Computed values

Compound  Symmetry  Method  Calculated band gap in the presence of spin-orbit coupling [eV]
V5NbSb2  No. 115  r²SCAN  0.00
AuPt4Sr2Si3  No. 115  r²SCAN  0.00
CoCrTa  No. 38  r²SCAN  0.00
Ac3YTl4S8  No. 166  r2SCAN+rVV10  1.97
PtRh2Mg  No. 74  r²SCAN  0.00
SnPd9Ti2  No. 123  r²SCAN  0.00
NiHfGe  No. 62  r²SCAN  0.00
Co21U2B6  No. 225  r²SCAN  0.00
Sn2Ni4La3  No. 12  r²SCAN  0.00
Bi2PtMg6  No. 189  r²SCAN  0.00
Pt6Sr2BP  No. 166  r²SCAN  0.00
Sn5Ru2Sc4  No. 10  r²SCAN  0.00